When MgNb4FeGa18 (Cmmm) is calculated with r2SCAN, the formation energy is -0.17 eV per atom.

When In2Al3N5 (C2) is calculated with r2SCAN, the volume is 12.2 Å³ per atom.

We ran DD-r2SCANH with spin-orbit coupling on BaScInTe₄ (barium scandium indium telluride) (I4̄) and found that its excess of the least direct gap over the band gap by DD-r2SCANH is 0.47 eV.

When Mg₂ZrAu intermetallic (R3̄) is calculated with r2SCAN, the density is 6.80 g/cm³, the energy above competing phases is 89 meV/atom, the cohesive energy is 3.46 eV/atom and the states at Fermi level is 0.43 per eV per atom.

When ZrTaV₂Se₆ (zirconium tantalum vanadium selenide) (R3) is calculated with r2SCAN+rVV10, the volume is 21.1 Å³ per atom.

When MnThN₃ (manganese thorium nitride) (Pm3̄m) is calculated with r2SCAN, the formation energy is -0.92 eV per atom.

When Be₂Cu₂GeO₅ (P1) is calculated with r2SCAN, the formation energy is -1.79 eV per atom.

We ran LDA against the same mixture relaxed again on NbMo₂N₃ (niobium molybdenum nitride) (Pmn2₁) (compare: mixture) and found that its energy in LDA above the mixture of its competing phases is 10 meV per atom.